Calculated properties

formula & space group & theory & remark & bulk elastic modulus [GPa] \\
\hline
BaLa4 & I4/mmm & PBEsol & - & 21 \\
Ca2PtAu & P4/mmm & PBEsol & - & 66 \\
RbCaVI6 & P312 & PET-OMat-S (machine-learned potential) & - & 9 \\
BaCa3Sb2O & I4mm & LDA & - & 46 \\
CsAgS3 & C2/c & PBEsol & - & 17 \\
CsRhSe2 & P-3m1 & PBEsol & - & 58 \\
WRu12 & Im-3 & PBEsol & - & 316 \\
MgZn3Se3Te & P3m1 & PET-OMAD-S (machine-learned potential) & - & 54 \\
AuBi2Sb & R-3m & PBEsol & - & 70 \\
CaLaAgTe3 & P21/m & PET-OMat-S+D3(BJ) (machine-learned potential) & - & 42 \\
Ni3In2 & P63/mmc & MACE-MPA-0 (machine-learned potential) & - & 95 \\
TeSeF & P-1 & SevenNet-0+D3(BJ) (machine-learned potential) & doubtful: it relaxed to a cell whose proportions differ from the given one's by over 8% & 23 \\
Mg2Zn2S3Se & P4/mmm & r²SCAN & - & 84 \\
CaAuAl & P4/nmm & PBEsol & - & 65 \\
antifluorite beryllium carbide & - & PET-MAD-S 1.6 (machine-learned potential) & - & 177 \\
HfZrCu3 & Cmcm & PBEsol & - & 133 \\